Calculated properties

When Heusler PbMnRh2 is calculated with G0W0@PBEsol, the lifetime of electrons at 2 eV by G0W0 from PBEsol is 4.0 fs, the inelastic mean free path of electrons at 2 eV by G0W0 from PBEsol is 1.9 nm, the inelastic mean free path of electrons at 5 eV by G0W0 from PBEsol is 1.0 nm, the lifetime of holes at 2 eV by G0W0 from PBEsol is 6.0 fs, the inelastic mean free path of holes at 2 eV by G0W0 from PBEsol is 1.1 nm and the ratio of majority to minority electrons' paths at 2 eV by G0W0 from PBEsol is 5.6.